Computed values

In-Ga-O glass (cation ratio In:Ga = 95:5) by DFT-r2SCAN (remark: a learned potential made the glass) → dielectric constant κ (static) 15.606
amorphous B62H38 at 1.888 g/cm³ by DFT-r2SCAN (remark: a learned potential made the glass) → dielectric constant κ (static) 8.360
Se0.45Sb0.3As0.18Ge0.07 glass by DFT-r2SCAN (remark: a learned potential made the glass) → dielectric constant κ (static) 21.312
tin indium oxide glass (In/(Sn+In) = 0.45) by DFT-r2SCAN (remark: a learned potential made the glass) → dielectric constant κ (static) 15.348
aluminum silicon hafnium oxynitride glass (Al0.45Si0.39Hf0.16O0.833N0.628) by DFT-r2SCAN (remark: a learned potential made the glass) → dielectric constant κ (static) 10.635
zinc tin indium oxide glass (Sn/(Zn+Sn+In) = 0.36, In/(Zn+Sn+In) = 0.27) by DFT-r2SCAN (remark: a learned potential made the glass) → dielectric constant κ (static) 15.042
aluminum lanthanum oxynitride glass (Al0.75La0.25O1.265N0.156) by DFT-r2SCAN (remark: a learned potential made the glass) → dielectric constant κ (static) 13.018
Zr0.57La0.33Y0.1O1.78 glass by DFT-r2SCAN (remark: a learned potential made the glass) → dielectric constant κ (static) 24.401
hafnium zirconium aluminum oxynitride glass (Hf0.4Zr0.36Al0.24O1.663N0.145) by DFT-r2SCAN (remark: a learned potential made the glass) → dielectric constant κ (static) 18.266
Al0.65Hf0.3Ta0.05O1.7 glass by DFT-r2SCAN (remark: a learned potential made the glass) → dielectric constant κ (static) 12.538
Sn0.44Ga0.29Si0.27O1.86 glass by DFT-r2SCAN (remark: a learned potential made the glass) → dielectric constant κ (static) 10.341
SiZrGeOx glass (Si:Zr:Ge = 64:20:16) by DFT-r2SCAN (remark: a learned potential made the glass) → dielectric constant κ (static) 6.296
Ta0.39Si0.37Hf0.24O2.2 glass by DFT-r2SCAN (remark: a learned potential made the glass) → dielectric constant κ (static) 10.166
Hf0.9Y0.1Ox glass by DFT-r2SCAN (remark: a learned potential made the glass) → dielectric constant κ (static) 20.210
amorphous Zr72Hf14Al7Ba7 oxide by DFT-r2SCAN (remark: a learned potential made the glass) → dielectric constant κ (static) 21.729
amorphous Hf50Si37La13 oxynitride with 13% N by DFT-r2SCAN (remark: a learned potential made the glass) → dielectric constant κ (static) 13.706
Ta0.59Hf0.29Al0.12O2.23 glass by DFT-r2SCAN (remark: a learned potential made the glass) → dielectric constant κ (static) 15.567
amorphous Hf52Al35Ti13 oxide by DFT-r2SCAN (remark: a learned potential made the glass) → dielectric constant κ (static) 18.005
amorphous Al58Hf37Ti5 oxide by DFT-r2SCAN (remark: a learned potential made the glass) → dielectric constant κ (static) 12.410
Si0.57Sr0.22Zr0.15Al0.06O1.75 glass by DFT-r2SCAN (remark: a learned potential made the glass) → dielectric constant κ (static) 8.269
Ge0.47Te0.19S0.18Se0.16 glass by DFT-r2SCAN (remark: a learned potential made the glass) → dielectric constant κ (static) 21.445
Al0.73Si0.14Y0.13O1.57 glass by DFT-r2SCAN (remark: a learned potential made the glass) → dielectric constant κ (static) 8.831
Sn0.49In0.34Mg0.17O1.66 glass by DFT-r2SCAN (remark: a learned potential made the glass) → dielectric constant κ (static) 13.306
amorphous La52Hf48 oxide by DFT-r2SCAN (remark: a learned potential made the glass) → dielectric constant κ (static) 21.357
Ta0.74Hf0.26O2.37 glass by DFT-r2SCAN (remark: a learned potential made the glass) → dielectric constant κ (static) 20.215
Ge0.56Ga0.44O1.78 glass by DFT-r2SCAN (remark: a learned potential made the glass) → dielectric constant κ (static) 9.226
Se0.51Sb0.23As0.17P0.09 glass by DFT-r2SCAN (remark: a learned potential made the glass) → dielectric constant κ (static) 20.419
SiZrOx glass (Si:Zr = 87:13) by DFT-r2SCAN (remark: a learned potential made the glass) → dielectric constant κ (static) 4.670
amorphous Si61Ca39 oxide by DFT-r2SCAN (remark: a learned potential made the glass) → dielectric constant κ (static) 8.157
Ta0.59Al0.25Hf0.16O2.17 glass by DFT-r2SCAN (remark: a learned potential made the glass) → dielectric constant κ (static) 13.802
amorphous Zn36In32Sn32 oxide by DFT-r2SCAN (remark: a learned potential made the glass) → dielectric constant κ (static) 16.295
Se0.58As0.31Te0.11 glass by DFT-r2SCAN (remark: a learned potential made the glass) → dielectric constant κ (static) 14.673